Calculations on a Zn atom (with a share of the trapped electrons; neighbours O at 2.02, 2.03 and 2.07 Å; nearest metal Ga at 2.63 Å; 1.59 Å from the defect) at an O vacancy holding one H (charge -1; as H on metal; the missing O was bonded to 1 Ga and 2 Zn; nearest metals Zn at 1.3 Å, Zn at 1.6 Å, Ga at 1.7 Å, In at 3.1 Å and Zn at 3.5 Å) in low-density a-InGaZnO4 model with ρ = 5.24 g·cm⁻³ with r2SCAN (remark: not checked against measurements; a learned potential made the glass; metals trap two of the electrons, and in HSE06 such forms are almost never as stable as charge +1; without the cell's charged background, about 0.2 eV higher per unit of positive charge; with the core hole its sign may differ) yield an initial-state Zn 1s binding-energy shift (relative to its element's mean in the defect-free film) of 0.55 eV and an initial-state Zn 1s binding-energy shift (relative to the same atom without the defect) of 0.99 eV.